Calculated properties

* Nb4TaTe4 [P-1, triclinic]: DFT-r2SCAN current spin polarisation (positive for majority spin) 0.0 %, ħω_p (minimum over directions) 1.32 eV, largest plasma energy ħω_p along any direction 1.89 eV, product of bulk resistivity and electron mean free path 48.9 10⁻¹⁶ Ω m², resistivity–mean free path product along the most favorable axis 39.5 10⁻¹⁶ Ω m², resistivity times electron mean free path along the axis where the product is largest 69.7 10⁻¹⁶ Ω m²
* InKS2 [C2/c, monoclinic]: DFT-r2SCAN formation energy from the elements -1.17 eV per atom
* WAlLiO5 [Cc, monoclinic]: DFT-r2SCAN V/N 11.6 Å³/atom
* YSc2Te3 [P63/mmc]: DFT-r2SCAN crystal density 5.79 g/cm^3, cohesive energy 4.50 eV per atom, total DOS at the Fermi energy 0.629 per eV per atom
* LuSbTe [P4/nmm, tetragonal]: r2SCAN+rVV10 V/N 26.7 Å³/atom
* CuLiS [R-3m, rhombohedral]: DFT-HSE06 formation energy from the elements -0.86 eV per atom
* AuMg2Sr2P3 [P63/mmc, hexagonal]: DFT-r2SCAN magnetic moment 0.00 Bohr magnetons per atom
* CdAgPt4P [P4/mmm, tetragonal]: DFT-PBEsol crystal density 15.64 g/cm^3, total DOS at the Fermi energy 0.26 per eV per atom
* MgGe2Sb2S2 [P-3m1]: r2SCAN+rVV10 formation energy from the elements -0.51 eV per atom
* HfBeCu2Te4 [P-42m, tetragonal]: DFT-r2SCAN magnetic moment 0.00 Bohr magnetons per atom
* TaOCl2 [C2/m, monoclinic]: r2SCAN+D4 formation energy from the elements -2.16 eV per atom [measured: TaOCl2 (phase not stated): formation enthalpy -188 kcal/mol (298 K)]
* In7Nb2C [R-3m, rhombohedral], wavelength: 633, thickness: 10: PBEsol, for the best-conducting or the mean polarisation lowest plasmon resonance energy (max-conductivity or avg. polarization) 12.80 eV